Computed values

a zero-bias junction of FE Hf0.5Zr0.5O2(001) (Pca2_1) with Ti-terminated TiN(111) on both sides (8 cation planes thick, ordered alloy, at -1% biaxial strain, rock-salt TiN strained to fit the film, abrupt single-domain model, polarization counted from cubic fluorite) was studied in r2SCAN+rVV10 (remark: not checked against measurements), where its Ez in the film (+z along the out-of-plane polarization) equals -0.7 MV/cm.
Li at an interstitial site (Li_i) in silicon carbodiimide nitride [Aea2] was studied in DD-RSH-CAM (remark: this charge state isn't settled), where its shortest Li–N bond length, q = -1 equals 1.90 Å, its shortest Li–N bond length, q = -2 equals 2.08 Å, its shortest Li–N bond length, q = -3 equals 2.07 Å and its shortest Li–N bond length, q = -5 equals 2.04 Å.
O at an interstitial site (O_i) in Al3Ru2 [I4/mmm] (most stable site, O next to 3 Al and 1 Ru, O taken from O2 gas) was studied in r²SCAN (remark: not checked against measurements), where its solution energy without ZPE correction equals -1.18 eV and its E_sol (with ZPE) equals -1.13 eV.
Within r²SCAN, Cu on Ta's site in Ta3N5 [Cmcm] (on the 8f site with 6 N neighbours at a mean 2.09 Å) is found to have a shortest Cu–N bond length, q = +2 of 1.80 Å, a Cu off-site displacement, q = +2 of 0.55 Å, a shortest Cu–N bond length, q = +1 of 1.82 Å, a Cu off-site displacement, q = +1 of 0.55 Å, a shortest Cu–N bond length, q = -3 of 1.95 Å and a Cu off-site displacement, q = -3 of 0.21 Å.